Simulation summary

When LiZr3O6 [Cm] is calculated with MACE-MPA-0 (machine-learned potential), the volume is 12.9 Å³/atom.

We ran EAM (force field) on AlTi5 [Cmmm] (-1.6% biaxial strain in the (001) plane) and found that its volume is 17.0 Å³/atom.